DFT results

CdPbSeTe (Pmm2) by PW91 (remark: without LO-TO splitting) → highest-frequency Γ mode without LO–TO splitting 148 cm⁻¹
Mg2CaAs2 (P-3m1) by PBE → harmonic mean of the directional hole effective masses 0.242 m0, shear modulus (VRH average) 35.88 GPa, Young's modulus (Voigt–Reuss–Hill average) 86.94 GPa, C11 101.9 GPa, C12 33.07 GPa